First-principles data

formula  space group  case  method  remark  ionisation energy [eV]
Ba2CuP2O8  C2/m  (001) surface, 13.2 Å film  PBEsol  not the ground state  5.00
rhombohedral ordered MgSe₀.₅Te₀.₅ (11-20) surface  R-3m  8.0 Å thin film  TASK  -  5.15
double perovskite La₂ZnTiO₆ (010) surface  -  5.6 Å thin film  PBEsol  -  5.30
MoGe2O6  C2/c  (001) surface, 10.6 Å film  HSEsol  doubtful: this k-mesh is coarse for a metal  6.66
Bi2Sb4S4Te5  Cm  sheet, 2 layers  HSE12+SOC  -  5.27
monoclinic B₂S₂O₉  C2  atomically thin sheet, thickness of 3 layers  r2SCAN+D3(BJ)  -  9.94
monoclinic Sn₄PtS₈Se₂  Cm  atomically thin sheet, layer number N = 1  HSE06+D3(BJ)  -  6.72
Fr₂SnI₄  -  (100)-oriented film, thickness ≈ 12 Å, indices referred to the ordered cell  HISS  -  5.10
monoclinic FeSeS (010) surface  P2₁/c  5.5 Å thin film  HSE06  doubtful: the k-points may have missed a band edge, or a crossing of bands  5.75
orthorhombic ordered K₀.₆Na₀.₄I (010) surface  Immm  10.3 Å thin film  r2SCAN  -  5.97
AgCuAl2Se4  I-42m  (100) surface, 11.2 Å film  MS0  -  5.69
orthorhombic SrAuP (100) surface  Cmc2₁  12.0 Å thin film  PBEsol+D3(BJ)  -  4.23
AgZn2GaS4  I-42m  (100) surface, 13.7 Å film  r2SCAN  -  6.36
monoclinic SrBiO₂Cl (010) surface  P2₁/m  8.4 Å thin film  r2SCAN+D4  -  5.71
orthorhombic YNbIr₂Sb₂ (100) surface  Pmn2₁  8.9 Å thin film  revTPSS  -  3.95
trigonal CsAgTeCl₆ (11-20) surface  P312  3.5 Å thin film  r2SCAN  -  6.10